* the reaction IrCl3* + Al* → IrCl2* + AlCl* on Ir(111): RPBE//rev-vdW-DF2 (remark: this method puts whole depositions too far uphill; a bond is so stretched that an adsorbate may be little more than its pieces) Δ_rE for separately adsorbed species -1.73 eV
* C–O bond scission of adsorbed CO to C* and O* on Rh(111): RPBE//rev-vdW-DF2 (remark: not checked against measurements) Δ_rE for separately adsorbed species 1.24 eV
* AlH3Cl* → AlH2Cl* + H* on Ru(0001): RPBE//rev-vdW-DF2 (remark: this method puts whole depositions too far uphill) Δ_rE for separately adsorbed species 0.01 eV
* surface step SiCl2F(ads) → SiClF(ads) + Cl(ads) on CsCl-structured RuSi(110) with mixed Ru/Si termination: r2SCAN+rVV10//rev-vdW-DF2 (remark: not checked against measurements) Δ_rE for separately adsorbed species 0.53 eV
* the reaction Ni(CH2CHCH2)(Cp)* → Ni(Cp)* + CH2CHCH2* on Si-terminated NiSi2(111): optB88-vdW//rev-vdW-DF2 (remark: this method puts whole depositions too far uphill) Δ_rE for separately adsorbed species -1.19 eV
* *MoHCl4 + *H → *MoCl4 + *H2 on Mo(110): optB88-vdW//rev-vdW-DF2 (remark: this method puts whole depositions too far uphill) Δ_rE for separately adsorbed species -0.14 eV
* the reaction cyclo[C(CHCH)CHCHCHCH]* + O* → cyclo[C(CHC)CHCHCHCH]* + OH* on Co(0001): r2SCAN+rVV10//rev-vdW-DF2 (remark: not checked against measurements; its magnetic state may differ from rev-vdW-DF2's) Δ_rE for separately adsorbed species 0.19 eV
* model SiOCH: methylated a-SiO2, 2.8 Si-CH3 nm⁻², 1.4 OH nm⁻², reaction O-H* + SiH4 → O-SiH3* + H2, A = 1.45 nm² per cell: r2SCAN+rVV10 (remark: not checked against measurements; one patch of a glass that a learned potential made; the slab may have a lower form) energy change of reaction from isolated reactants to adsorbed products -1.00 eV, reaction energy from the separated reactants to the separated products -0.96 eV, by-product desorption energy 0.04 eV